DFT results

## Sc2SnO5 in P-1
r2SCAN+rVV10 results
crystallographic density Dx: 5.16 g/cm^3
energy above the convex hull of competing phases: 43 meV atom⁻¹
E_coh per atom: 6.40 eV per atom

## Cu2Au4O3 in Pm
r2SCAN meta-GGA results
E_form: -0.30 eV per atom

## cubic NiMnNbTi in F-43m
r2SCAN meta-GGA results
E_form: -0.11 eV per atom

## triclinic Cu3Si3B2 in P-1
r2SCAN meta-GGA results
V/N: 12.8 Å³ per atom

## Zn6SbAs3 in Ia-3
HSE06+D3 results
calculated Eg^dir: 0.52 eV
crystallographic density Dx: 5.89 g/cm^3
energy above the convex hull of competing phases: 58 meV atom⁻¹

## monoclinic Mn3Ni2MgO8 in P2/m
r2SCAN+U results
maximum local magnetic moment: 4.18 μB
saturation magnetic polarisation Js: 0.08 T
ferromagnetic stabilization energy relative to the lowest competing magnetic order: -45.9 meV per magnetic atom

## monoclinic ordered Ba0.5Ca0.5SnSb2 in P21/m
r2SCAN meta-GGA results
crystallographic density Dx: 5.48 g/cm^3
energy above the convex hull of competing phases: 40 meV atom⁻¹
E_coh per atom: 3.19 eV per atom
electronic density of states at the Fermi level N(EF): 0.13 per eV per atom

## tetragonal ordered Sr0.6Ca0.4O in P4/nmm
r2SCAN meta-GGA results
E_form: -3.04 eV per atom

## TaGe9 in Pmma
r2SCAN meta-GGA results
V/N: 20.8 Å³ per atom

## Li2HgSnSe4 in Pmn21
HSE06 hybrid DFT results
calculated energy gap: 1.90 eV
lab value: band gap 1.93 eV (single crystal)

## rhombohedral Ta4Ti5N7 in R-3m
r2SCAN meta-GGA results
V/N: 10.9 Å³ per atom

## cubic nickel chloride in Fd-3m
r2SCAN+U+rVV10 results
crystallographic density Dx: 3.63 g/cm^3
lab value: NiCl2 (R-3m): density 3.55 g/cm³